DFT results

[transition-state theory on r2SCAN+rVV10] hydrogenated amorphous silicon nitride (SiN:H) with 20% H (modelled as Si44N62H26), reaction Si-H + HF → Si-F + H2 of one molecule with one Si-H bond, at one 1.48 Å bond picked for a low transition state, with the attacked Si bonded to H at 1.48, N at 1.71, N at 1.76 and N at 1.79 Å, and the leaving H to 1 Si (remark: not checked against measurements; the glass is a bond-switching model; other bonds change too; the highest of 2 saddles; a higher saddle may lie on the way; no tunnelling or back reaction): log10 of the prefactor in s⁻¹ (including the zero-point term, 900 °C) = 13.4
[transition-state theory on r2SCAN+rVV10] hydrogenated amorphous silicon carbonitride (SiCN:H) with 39% H (modelled as Si36N22C28H54), reaction Si-H + H2O → Si-OH + H2 of one molecule with one Si-H bond, at one 1.49 Å bond picked as typical, with the attacked Si bonded to 1 H, 1 N and 2 C, and the leaving H to 1 Si (remark: not checked against measurements; the glass is a bond-switching model; no tunnelling or back reaction): log10 of the prefactor in s⁻¹ (including the zero-point term, 900 °C) = 12.5
[transition-state theory on r2SCAN+rVV10] Si22C22O33H66 model of organosilicate glass (SiCOH) with a methyl-to-silicon ratio of 1, reaction Si-O + HCl → Si-Cl + H-O of one molecule with one Si-O bond, one bond chosen as representative, 1.63 Å long, coordination 3 O + 1 C at the attacked Si and 2 Si at the leaving O, angle at that O 133° (remark: not checked against measurements; the glass is a bond-switching model; rough, as the saddle's unstable mode wasn't resolved; no tunnelling or back reaction): log10 of the prefactor in s⁻¹ (including the zero-point term, 25 °C) = 11.2, log10 of the rate constant in s⁻¹ (once the molecule is beside the bond, 400 °C) = 2.2, log10 of the rate per bond in s⁻¹ (in equilibrium with the gas at 1 bar, 400 °C) = -4.8, log10 of the prefactor in s⁻¹ (including the zero-point term, 400 °C) = 11.7, log10 of the rate constant in s⁻¹ (once the molecule is beside the bond, 900 °C) = 6.4, log10 of the rate per bond in s⁻¹ (in equilibrium with the gas at 1 bar, 900 °C) = -0.5
[transition-state theory on r2SCAN+rVV10] hydrogenated amorphous silicon carbide (a-SiC:H, 42 at.% H, Si40C44H60 cell), reaction Si-CH3 + NH3 → Si-NH2 + CH4 of one molecule with one Si-CH3 bond, for cleavage of one typical Si–C bond of length 1.89 Å, Si center bound to 4 C, departing C bound to 3 H and 1 Si, angles at C of 111°, 111° and 112° to the bond (remark: not checked against measurements; the glass is a bond-switching model; no tunnelling or back reaction): log10 of the prefactor in s⁻¹ (including the zero-point term, 25 °C) = 14.7, log10 of the rate constant in s⁻¹ (once the molecule is beside the bond, 400 °C) = -4.4, log10 of the rate per bond in s⁻¹ (in equilibrium with the gas at 1 bar, 400 °C) = -16.6, log10 of the prefactor in s⁻¹ (including the zero-point term, 400 °C) = 13.8, log10 of the rate constant in s⁻¹ (once the molecule is beside the bond, 900 °C) = 3.1, log10 of the rate per bond in s⁻¹ (in equilibrium with the gas at 1 bar, 900 °C) = -7.2
[transition-state theory on r2SCAN+rVV10] a-CaMgSi2O6, reaction Si-O + H2O → Si-OH + H-O of one molecule with one Si-O bond, attack at Si with 4 O nearest neighbors, breaking a typical 1.62 Å bond to O, which has 1 Si and 2 Ca neighbors and bond angles of 94° and 108° with that bond (remark: not checked against measurements; a learned potential made the glass; other bonds change too; the highest of 2 saddles; includes the molecule's move from another atom, where it may react more easily; a higher saddle may lie on the way; no tunnelling or back reaction): log10 of the prefactor in s⁻¹ (including the zero-point term, 25 °C) = 14.8, log10 of the prefactor in s⁻¹ (including the zero-point term, 400 °C) = 13.8, log10 of the prefactor in s⁻¹ (including the zero-point term, 900 °C) = 13.5
[transition-state theory on r2SCAN+rVV10] BPSG dielectric containing three boron and two phosphorus atoms per 14 silicon atoms (represented by Si28B6P4O75), reaction P=O + HF → P(F)-OH of one molecule with one P=O bond, at one 1.45 Å bond picked as typical, with the attacked P bonded to O at 1.45, O at 1.57, O at 1.57 and O at 1.58 Å, and the double bond's O to P at 1.45 Å, the 2nd of 2 such (remark: not checked against measurements; the glass is a bond-switching model; no tunnelling or back reaction): log10 of the prefactor in s⁻¹ (including the zero-point term, 900 °C) = 12.3
[transition-state theory on r2SCAN+rVV10] amorphous porous organosilicate (SiCOH) with a 2:3 molar ratio of methyl groups to silicon (Si27C18O45H54 structural model), reaction Si-CH3 + HF → Si-F + CH4 of one molecule with one Si-CH3 bond, for one representative 1.84 Å Si–C bond, attacked Si coordinated by 3 O and 1 C, leaving C by 3 H and 1 Si, at 111°, 111° and 111° to the breaking bond (remark: not checked against measurements; the glass is a bond-switching model; no tunnelling or back reaction): log10 of the prefactor in s⁻¹ (including the zero-point term, 900 °C) = 12.9
[transition-state theory on r2SCAN+rVV10] phosphosilicate glass with one P to eight Si (modelled as Si32P4O74), reaction P-O + H2 → P-H + H-O of one molecule with one P-O bond, at one 1.55 Å bond picked as typical, with the attacked P bonded to 4 O, and the leaving O to 1 P and 1 Si at an angle of 145° to the bond (remark: not checked against measurements; the glass is a bond-switching model; the highest of 2 saddles; the H passes by way of another atom; a higher saddle may lie on the way; no tunnelling or back reaction): log10 of the prefactor in s⁻¹ (including the zero-point term, 900 °C) = 12.3